| Formula | Symmetry | System | Functional | Remark | Result |
|---|---|---|---|---|---|
| xenon(II) fluoride | I4/mmm | ε = +1.5% along [001], all other strain components zero | r2SCAN+rVV10 | - | harmonic average of the effective mass of holes over crystal directions 1.931 m_0 |
| H2HgF4 | C2/m | - | rev-vdW-DF2 | doubtful | harmonic average of the effective mass of holes over crystal directions 4.583 m_0 |
| cubic ScPb₂TaO₆ | Fm-3m | pressure: 12 GPa | AM05 | - | harmonic average of the effective mass of holes over crystal directions 0.427 m_0 |
| carbon dioxide | P4₂/mnm | pressure: 2 GPa | MGGAC | doubtful | harmonic average of the effective mass of holes over crystal directions 2.671 m_0 |
| LiAcFeH6 | P3m1 | - | mBEEF | doubtful | harmonic average of the effective mass of holes over crystal directions 8.321 m_0 |
| Sr₂CaHf₃O₉ | Pm | - | DFT-LDA | doubtful | harmonic average of the effective mass of holes over crystal directions 2.696 m_0 |
| CAuClSe | Cmcm | -1.5% equibiaxial strain in (010), other strain components zero | rVV10 | - | harmonic average of the effective mass of holes over crystal directions 1.046 m_0; strain energy Es 0.855 meV per atom; mean biaxial stress (tension positive) -0.367 GPa |
| BiInF₆ | R-3 | - | GAM | doubtful: it relaxed to a cell whose proportions differ from the given one's by over 8% | harmonic average of the effective mass of holes over crystal directions 1.596 m_0; Voigt–Reuss–Hill shear modulus 13.90 GPa; E_VRH 28.65 GPa; elastic stiffness c11 25.83 GPa; elastic stiffness c12 -9.93 GPa |